First-principles data

formula	symmetry	system	method	remark	result
monoclinic ZrO2	#14	substitutional N on the O site neighboring substitutional Si on the Zr site, charge 0, spin 1/2, on the O site with 4 Zr at a mean 2.21 Å, about C1 symmetry, nucleus: Si with 3 O at 1.65 to 1.70 Å and 1 N at 1.77 Å, part of the defect, 1.77 Å from the atom with the most spin	r²SCAN on HSE06 geometries	this charge is never the stable one; the isotropic part lacks core polarization	A_iso(²⁹Si) 39.7 MHz; b(²⁹Si) (A∥ = a + 2b) 0.90 MHz
Ru substituting for Co at the coincidence interface of Si-terminated CoSi2(111) with Ru(0001)	-	one solute atom per 0.86 nm², matched at 7:13 surface cells, rotated by 5.2°, Ru strained by 2% and 2%	r²SCAN	this method missed its lab check; an idealized interface, with no sites tried inside the Ru; the conductor would break within itself first	Rice-Wang embrittlement energy per solute atom, signed negative for embrittlers and positive for cohesion enhancers, solute ending up on the CoSi2 fracture surface 0.85 eV; change in work of separation per unit area, solute on the CoSi2 fracture surface 0.16 J m-2
glassy Ga2O3	-	O atom (neighbours Ga at 1.89 Å (which has 4 O), Ga at 1.93 Å (4 O), Ga at 1.98 Å (4 O); 2.02 Å from the defect) at an O vacancy (charge +2; the missing O was bonded to 3 Ga; nearest metals Ga at 2.3 Å, Ga at 2.3 Å, Ga at 2.5 Å, Ga at 3.1 Å and Ga at 3.1 Å)	r²SCAN	not checked against measurements; a learned potential made the glass; without the cell's charged background, about 0.2 eV higher per unit of positive charge; with the core hole its sign may differ	initial-state O 1s core-level binding energy shift relative to the O average in the defect-free film 0.71 eV; O 1s binding energy shift in the initial-state approximation, relative to the same atom without the defect 1.10 eV
H interstitial in amorphous In-Y-O (In:Y = 5:1)	-	mean over sites	HISS + transition-state theory with r²SCAN prefactors	a learned potential made the glass; not checked against measurements; leaves out hops that are too fast for the theory, which lowers the mean	log10 proton hopping rate [s⁻¹], lowest-Ea jump to a neighboring O, charge +1, 400 °C 7.7
amorphous In-Zn oxide (In:Zn = 1:5)	-	Zn atom (with a share of the trapped electrons; neighbours O at 1.96, 1.98 and 1.99 Å; nearest metal Zn at 2.34 Å; 4.86 Å from the defect) at interstitial H (charge -1; as a hydroxyl; nearest metals Zn at 2.3 Å, Zn at 2.3 Å, Zn at 2.6 Å, In at 2.6 Å and In at 2.6 Å)	HSE06 on r²SCAN geometries	such values missed their lab check; a learned potential made the glass; metals trap two of the electrons, and in HSE06 such forms are almost never as stable as charge +1	nuclear quadrupole coupling constant C_Q of ⁶⁷Zn 9.7 MHz; quadrupole asymmetry parameter η 0.89
tantalum nitride (TaN)	#187	vacancy-assisted Cd migration, on Ta's site, paired with a vacancy of Ta, rich limits set by the pure elements or spontaneous vacancies, ignoring other compounds	r²SCAN	this method missed its lab check; diffusion in real samples may be far faster	diffusion activation energy at the equilibrium vacancy concentration under Ta-rich conditions 6.59 eV; diffusion activation energy at the equilibrium vacancy concentration under N-rich conditions 3.94 eV
amorphous multicomponent oxide with In, Ga and Zn cations in a mole ratio of 2:3:1	-	O atom (bonded to 2 Ga and 1 Zn; 2.88 Å from the defect) at an O vacancy holding two H (charge 0; as two H on metals; the missing O was bonded to 1 In and 2 Ga; nearest metals In at 1.9 Å, Ga at 2.0 Å, Ga at 2.5 Å, Ga at 3.2 Å and Ga at 3.6 Å)	HSE06 on r²SCAN geometries	such values missed their lab check; a learned potential made the glass; includes a lasting rearrangement of the glass	¹⁷O quadrupole coupling constant (C_Q) 5.41 MHz
gas-phase formation of B(NH2)3 and CH4 from B(CH3)(NH2)2 and NH3 by protonolysis	-	-	transition-state theory with Eckart tunneling on ωB97M-V//ωB97X-D3(BJ)	this method missed its lab check on rates	base-10 logarithm of the limiting high-pressure rate constant k∞ in cm³ molecule⁻¹ s⁻¹ at 100 °C -41.1; base-10 logarithm of the limiting high-pressure rate constant k∞ in cm³ molecule⁻¹ s⁻¹ at 200 °C -35.4; base-10 logarithm of the limiting high-pressure rate constant k∞ in cm³ molecule⁻¹ s⁻¹ at 300 °C -31.5; base-10 logarithm of the limiting high-pressure rate constant k∞ in cm³ molecule⁻¹ s⁻¹ at 400 °C -28.7
SiO2 over Si3N4	-	Si atom (bonded to 4 N at 1.69 to 2.03 Å; 2.9 Å from the defect's centre; 5.2 Å into the amorphous Si3N4 from the other interface) at an N vacancy (charge +1; 5.8 Å into the amorphous Si3N4 from the interface) in a stack	HSE06 ΔSCF	atoms' shifts narrowly missed their lab check; one small model of the interface; atoms move off their sites; a lower structure may be missing; the frozen core made Si's shifts 12% too large in test molecules	EB(Si 2p, with defect) − EB(Si 2p, same atom without defect) 0.66 eV
titanium silicide (TiSi2)	#63	Ni in an interstitial position	PBEsol on r²SCAN geometries	not checked against measurements	heat of solution of Ni from bulk nickel 0.02 eV
amorphous In-Zn-O with In:Zn = 1:1	-	O atom (bonded to 2 In and 2 Zn; 3.34 Å from the defect) at an O vacancy holding one H (charge +1; as H on metal; the missing O was bonded to 1 In and 2 Zn; nearest metals Zn at 1.8 Å, In at 2.1 Å, Zn at 2.4 Å, Zn at 3.4 Å and Zn at 3.5 Å)	LAK on r²SCAN geometries	such values missed their lab check; a learned potential made the glass; the structure isn't a minimum in HSE06	¹⁷O quadrupole coupling constant (C_Q) 2.61 MHz
ordered Hf0.5Zr0.5O2	#7	substitutional Al on the Hf site neighboring substitutional Y on the Hf site, polar orthorhombic phase, Hf and Zr in alternate (001) planes, charge -1, spin 1/2, about C1 symmetry, nucleus: Zr with 7 O at 2.06 to 2.33 Å, 3.62 Å from the atom with the most spin	HSE	this charge is never the stable one; the isotropic part lacks core polarization	⁹¹Zr anisotropic hyperfine coupling constant b (A∥ = a + 2b) -0.44 MHz
(110) surface of molybdenum, initially bare, with 7.2 sulfur atoms added per square nanometer	-	recoil ejection of MoS from the surface, kick along the outward normal to the group MoS as a whole with ligands that it shared with its neighbours, which has 10 Mo-Mo, 1 Mo-S and 3 S-Mo bonds to the surface and whose Mo lies 1.72 Å below the highest atom, 0.84 nm² cell at 0 K, one trajectory after a recoil of 11.58 eV	r²SCAN molecular dynamics	-	magnetisation integrated within the MoS group's atomic spheres at t = 13.98 fs 0.00 Bohr magnetons; magnetisation integrated within the MoS group's atomic spheres at t = 27.99 fs 0.00 Bohr magnetons; magnetisation integrated within the MoS group's atomic spheres at t = 43.03 fs 1.73 Bohr magnetons; magnetisation integrated within the MoS group's atomic spheres at t = 60.42 fs 2.12 Bohr magnetons; magnetisation integrated within the MoS group's atomic spheres at t = 84.27 fs 2.83 Bohr magnetons; magnetisation integrated within the MoS group's atomic spheres at t = 108.74 fs 2.89 Bohr magnetons
tin sulfide (SnS2)	#164	1T polytype, in tension along [10-10], other stresses relaxed	r²SCAN+rVV10	-	interatomic distance of the most elongated Sn-S neighbor pair at 12.5% strain in tension 2.805 Å
anatase TiO2	-	substitutional Al on the Ti site neighboring substitutional Y on the Ti site, in its lowest form at each charge	r²SCAN	its two charges lie on unlike sites or axes; not checked against measurements	charge-state transition level (0/2−) referenced to the VBM 0.45 eV; pressure coefficient of the (0/-2) transition level relative to the valence band maximum -9 meV/GPa; ∂(E_CBM − ε(0/-2))/∂P 6 meV/GPa
amorphous In-Ga-O with In:Ga = 2:1	-	O atom (bonded to 3 In and 1 Ga; 3.88 Å from the defect) at an O vacancy with one H 4.3 Å away (charge -1; as H on metal; the missing O was bonded to 2 In and 1 Ga; the metals nearest to the vacant site are In at 1.8 Å, In at 2.0 Å, In at 2.2 Å, In at 2.3 Å and In at 3.8 Å)	HSE06 on r²SCAN geometries	such values missed their lab check; a learned potential made the glass; it may ionize in a larger cell; metals trap two of the electrons, and in HSE06 such forms are almost never as stable as charge +1	¹⁷O quadrupole coupling constant (C_Q) 2.19 MHz
Si0.5Ge0.5(100)-(2×1), with one Cl on each dimer atom	-	N atom (in N2, which has no bond to the surface; bonded to N; one of 2 alike) of reacted N2O (split into N2 (with no bond to the surface) and O (on Si)), coverage 0.82 per nm²	r²SCAN on r²SCAN+rVV10 geometries	one random arrangement of the alloy; other products may be lower	atoms-in-molecules (AIM) charge on N in the ground state 0.06 e
gallium nitride (GaN)	-	substitutional Mn on the Ga site neighboring a vacancy on the Ga sublattice, charge +1, spin 2, about C1 symmetry, nucleus: Ga with 4 N at 1.93 to 1.96 Å, 6.11 Å from the atom with the most spin	DD-PBE0 on HSE06 geometries	a state with opposed spins is lower; the ground state is unsure; the isotropic part lacks core polarization	isotropic hf interaction constant a of ⁶⁹Ga -23.2 MHz; dipolar hyperfine coupling T(⁶⁹Ga) (A∥ = A_iso + 2T) 0.23 MHz
additional iridium atom in the amorphous ZrO2 matrix	-	charge +2, Fermi level at mid-gap, mean over cells' lowest sites	HSE06 on r²SCAN geometries	not checked against measurements; a learned potential made the glass	E_sol (ref. free Ir atom) -4.38 eV
amorphous multicomponent oxide with In, Ga and Zn cations in a mole ratio of 1:1:2	-	Zn atom (bonded to 5 O; 2.00 Å from the defect) at an O vacancy with one H 4.3 Å away (charge -1; as H on metal; the missing O was bonded to 2 In and 2 Zn; the metals nearest to the vacant site are In at 1.7 Å, Zn at 1.9 Å, Zn at 2.0 Å, Zn at 2.6 Å and Zn at 3.3 Å)	LAK on r²SCAN geometries	such values missed their lab check; a learned potential made the glass; it may ionize in a larger cell; metals trap two of the electrons, and in HSE06 such forms are almost never as stable as charge +1; includes a lasting rearrangement of the glass	nuclear quadrupole coupling constant C_Q of ⁶⁷Zn -15.2 MHz
adsorbate-free Ge(001)-(2×1)	-	reaction PH2C(CH3)3(g) → PH2* + C(CH3)3* (dissociative adsorption; the two halves go to the two atoms of one dimer) at whichever two nearby dimer atoms give the lowest path (bare Ge and bare Ge), 2.56 nm² cell	r²SCAN+rVV10	not checked against measurements	adsorption energy before reaction (negative if bound) -1.56 eV; ΔE_rxn from the separated reactants to the product -2.05 eV
a Ge dangling bond (backed by three Ge) near the interface of GeO2 on Ge(001)	-	1.5 Å into the Ge from interface 2, total charge 0, reaction: Ge-H + H2O → Ge-OH + H2	HSE	one path at one site in one model; the products have a lower arrangement; not checked against measurements	reverse energy barrier 1.51 eV; reaction energy, ΔE 0.42 eV
low-cristobalite SiO2(101) carrying 4.9 single (Q³) SiOH groups per 100 Å²	-	reaction O-AlMe(OiPr)* + N2O → O-Al(OMe)(OiPr)* + N2 (oxidant's insertion; following O-H* + AlMe2(OiPr) → O-AlMe(OiPr)* + CH4; the grafted Al is bonded to one O and one OH of the surface), 1.63 nm² cell	r²SCAN+rVV10	not checked against measurements	reactant adsorption energy (negative if bound) -0.30 eV; energy of reaction ΔEr (reactants and products both separated) -3.11 eV; energy of reaction with all products still adsorbed, relative to the isolated reactants -3.26 eV; energy of desorption of the volatile reaction product 0.15 eV
HfSiO4 with an amorphous structure	-	reaction Si-O + HCl → Si-Cl + H-O of one molecule with one Si-O bond, at the bond with the lowest transition state found	rev-vdW-DF2 on r²SCAN+rVV10 geometries	barely checked against measurements; a learned potential made the glass; probably about 0.2 eV too low, to judge by coupled cluster on molecules; the search is unsure in glasses with a metal; the molecule may have easier ways to react; the attacked bond doesn't fully break; includes the molecule's move from another atom, where it may react more easily	activation energy relative to the molecule's lowest-energy state next to the bond 0.87 eV
tetragonal SrTiO3	#140	vacancy on the Ti sublattice, net spin 1 μB at charge -3 and 0 μB at charge -4	DD-r²SCAN + one-dimensional multiphonon theory with HSE06 coupling	one charge is never the lowest (negative U); depends on the cell's size; may include a distortion of the host itself; such values missed their lab check badly, and real capture can be far faster	electron capture cross section by direct multiphonon emission at room temperature for the defect in charge state -3 8.3e-19 cm²
amorphous multicomponent oxide with In, Ga and Zn cations in a mole ratio of 1:3:6	-	Zn atom (bonded to 4 O at 1.94 to 2.06 Å), defect-free, quenched sample 6	LAK on r²SCAN geometries	such values missed their lab check; a learned potential made the glass	nuclear quadrupole coupling constant C_Q of ⁶⁷Zn 26.9 MHz
atomic O adsorbed on Ru(0001) precovered with 1.9 (MeCp) per nm²	-	1.59 nm² cell	optB88-vdW//rev-vdW-DF2	the same calculation in rev-vdW-DF2 missed its lab check on clean surfaces; the clean surface's cell may differ in width	adsorption energy relative to that on the clean surface (positive = destabilized) 0.02 eV
hexagonal La2O3	-	substitutional Hf on the La site neighboring substitutional Hf on the La site, in its lowest form at each charge	HSEsol	not checked against measurements	V_rel (q = 0) -5.4 Å³; formation energy sensitivity to equibiaxial tensile strain in the (001) plane for the defect with charge 0, ∂E_form/∂ε 231 meV/%; strain derivative of the defect formation energy for uniaxial stress along [100] (tensile strain positive), charge state 0, minimum over defect orientations -43 meV/%; dE_f/dε for uniaxial stress ∥ [100] (ε > 0 in tension, q = 0, max. over orientations) 91 meV/%
wurtzite-type Zn0.67Mg0.33O containing Si at 2.08% of cation sites and charge-balancing cation vacancies at 2.08% of cation sites	-	stress-free, one quasi-random Zn30Mg16SiO48 cell	r²SCAN+rVV10	-	density ρ 4.661 g/cc; effective frequency of polar phonons polarized perpendicular to c 422 cm^-1; effective polar phonon frequency (∥ c) 393 cm^-1
TiO2 (anatase, 16 f.u.) with Gd on 1 of the Ti sites and F on 1 of the O sites	-	lowest arrangement found, stress-free, space group P1, the ideal anatase cell's axes a ≤ b, single domain at 0 K and fixed strain	DFT-LDA	the same calculation in r2SCAN+rVV10 missed its lab check; functionals give different space groups; the cell is polar, so this may be a frozen ferroelectric's response	dielectric constant along b between fields of ±1 MV/cm 75.6; ΔPb at 1 MV/cm (stiffer polarity) 5.62 μC/cm2; ESD at 1 MV/cm along b (stiffer bias polarity) 2.56 J/cm³; induced polarization along b at 1 MV/cm for the field polarity with the larger response 7.59 μC/cm2; energy storage density at 1 MV/cm along b, in the softer direction 2.63 J/cm³
Al7BN8	#8	substitutional Bi on the B site, an ordered alloy, in the growth that favours it most, with chemical potentials relative to the elements of 0 eV for Bi and -1.72 eV for B	r²SCAN with HSE06 band edges	the host itself is unstable; the chemical potentials are unsure; not converged with the cell's size; not checked against measurements	ΔEf(q = +2) with the Fermi energy at the VBM -1.21 eV; ΔEf(q = +1) with the Fermi energy at the VBM 0.18 eV; ΔEf(q = 0) with the Fermi energy at the VBM 2.18 eV; ΔEf(q = -1) with the Fermi energy at the VBM 6.54 eV; ΔEf(q = -2) with the Fermi energy at the VBM 10.83 eV; ΔHf (EF = E_VBM + Eg/2) 2.18 eV
an As vacancy near the interface of Al2O3 on In-terminated InAs(001)	-	5.1 Å into the InAs from interface 1, the upper cation-terminated (001) face of InAs against Al2O3, at a site bonded to 4 In	HSE	one site in one model; one charge is only metastable; this method missed its lab check; includes rebonding	mass-weighted structural difference between the equilibrium geometries in charge states +1 and -1 21.7 amu^½ Å